Formula; Space group; Theory; Energy relative to the composition-weighted average of SnGe2SiSe8 and SnGe2SiS8 in their P2 forms [meV per atom]
triclinic Ge2SSe7SiSn; P1, triclinic; revPBE0; -2.093
monoclinic Ge2S4Se4SiSn; P2, monoclinic; MS1; 5.796